First-principles data

At the MVS level, monoclinic Sb<sub>2</sub>Te<sub>2</sub>O<sub>7</sub> in C2/m (remark: doubtful) shows a directionally averaged hole effective mass (harmonic mean) of 1.212 m_e.

According to r2SCAN+D3(BJ), Ga3TeSeS in Cm has a directionally averaged hole effective mass (harmonic mean) of 0.396 m_e.

At the r2SCAN+D3(BJ)-ATM level, orthorhombic Ba<sub>5</sub>Se<sub>4</sub>Te in Immm shows a directionally averaged hole effective mass (harmonic mean) of 0.556 m_e.

According to LAK, monoclinic ZnSnSiO<sub>5</sub> in C2/c (remark: doubtful) has a directionally averaged hole effective mass (harmonic mean) of 1.437 m_e.

According to r²SCAN, monoclinic Al<sub>5</sub>Ga<sub>3</sub>P<sub>4</sub>As<sub>4</sub> in Cm has a directionally averaged hole effective mass (harmonic mean) of 0.247 m_e and a mixing energy relative to Ga<sub>2</sub>PAs and Al<sub>2</sub>PAs in the P21/m structure of -10.29 meV atom⁻¹.

According to r2SCAN+D3(BJ), cubic Ba<sub>3</sub>SiS<sub>5</sub> in P-43m (remark: doubtful) has a directionally averaged hole effective mass (harmonic mean) of 1.018 m_e.

According to r²SCAN, monoclinic YIn<sub>5</sub>O<sub>9</sub> in Cm has a directionally averaged hole effective mass (harmonic mean) of 1.308 m_e.

At the r²SCAN level, orthorhombic MgCu<sub>2</sub>SiS<sub>2</sub>Se<sub>2</sub> in Fmm2 shows a directionally averaged hole effective mass (harmonic mean) of 0.574 m_e, a Voigt–Reuss–Hill shear modulus of 29.22 GPa, an E<sub>Hill</sub> of 77.36 GPa, a Voigt-Reuss-Hill Poisson ratio ν<sub>VRH</sub> of 0.324, a polycrystalline longitudinal sound velocity of 5.205 km s⁻¹ and a polycrystalline shear wave velocity of 2.657 km s⁻¹.

According to TASK, monoclinic MgMnBi<sub>2</sub>S<sub>4</sub>Br<sub>2</sub> in C2/m (remark: not the ground state) has a directionally averaged hole effective mass (harmonic mean) of 0.884 m_e and a largest single-site spin moment (m<sub>max</sub>) of 4.566 μ_B.

At the LAK level, orthorhombic Ba<sub>3</sub>TaN<sub>3</sub> in Cmcm shows a directionally averaged hole effective mass (harmonic mean) of 0.988 m_e.

At the HISS level, GaB4As5 in Imm2 (remark: doubtful) shows a directionally averaged hole effective mass (harmonic mean) of 0.254 m_e.

At the HLE17 level, monoclinic YLu<sub>3</sub>S<sub>4</sub>Te<sub>2</sub> in C2 shows a directionally averaged hole effective mass (harmonic mean) of 1.883 m_e.

According to optB88-vdW, a sheet of Pb2CdO2Cl2 in C2/m (1 layer) has a directionally averaged hole effective mass (harmonic mean) of 2.232 m_e.

According to LDA, tetragonal SrCu<sub>2</sub>SiS<sub>4</sub> in I-42m has a directionally averaged hole effective mass (harmonic mean) of 0.700 m_e.

According to r²SCAN, tetragonal HgZn<sub>4</sub>Te<sub>5</sub> in I-4m2 has a directionally averaged hole effective mass (harmonic mean) of 0.201 m_e.

At the HSE06+D3 level, an isolated sheet of rhombohedral bismuth telluride in R3m (number of layers: 1) (remark: doubtful) shows a directionally averaged hole effective mass (harmonic mean) of 0.461 m_e.

According to GGA-PBEsol, rhombohedral KLi<sub>2</sub>As in R-3m has a directionally averaged hole effective mass (harmonic mean) of 0.306 m_e, a Voigt–Reuss–Hill shear modulus of 15.76 GPa, an E<sub>Hill</sub> of 37.76 GPa, an elastic stiffness coefficient c<sub>11</sub> of 77.39 GPa and an elastic stiffness coefficient c<sub>12</sub> of 10.86 GPa.

According to rSCAN, a sheet of In4SeS3 has a directionally averaged hole effective mass (harmonic mean) of 3.909 m_e.

At the GGA-PBEsol level, MgCd3HgTe5 in Cm shows a directionally averaged hole effective mass (harmonic mean) of 0.152 m_e, a Voigt–Reuss–Hill shear modulus of 13.49 GPa, an E<sub>Hill</sub> of 36.42 GPa, a Voigt-Reuss-Hill Poisson ratio ν<sub>VRH</sub> of 0.350 and a polycrystalline longitudinal sound velocity of 3.163 km s⁻¹.

At the HSE level, trigonal SrPtTeO<sub>6</sub> in P312 (remark: doubtful) shows a directionally averaged hole effective mass (harmonic mean) of 3.421 m_e.

At the r²SCAN level, monoclinic Ba<sub>4</sub>Bi<sub>2</sub>S in C2/m shows a directionally averaged hole effective mass (harmonic mean) of 0.315 m_e.

According to r²SCAN, Mg2Zn6Se3STe4 in Fmm2 has a directionally averaged hole effective mass (harmonic mean) of 0.361 m_e and a mixing energy relative to MgZn<sub>3</sub>Se<sub>2</sub>Te<sub>2</sub> and MgZn<sub>3</sub>S<sub>2</sub>Te<sub>2</sub> in the Pmm2 structure of 4.777 meV atom⁻¹.

According to r²SCAN, MgHgTe2 in Pmn21 has a directionally averaged hole effective mass (harmonic mean) of 0.431 m_e, a Voigt–Reuss–Hill shear modulus of 13.73 GPa, an E<sub>Hill</sub> of 36.84 GPa, a Voigt-Reuss-Hill Poisson ratio ν<sub>VRH</sub> of 0.342, a polycrystalline longitudinal sound velocity of 3.148 km s⁻¹ and a polycrystalline shear wave velocity of 1.544 km s⁻¹.

At the r2SCAN+D3(BJ) level, an isolated sheet of orthorhombic GaSF in Pnnm (4-layer-thick film) shows a directionally averaged hole effective mass (harmonic mean) of 5.539 m_e.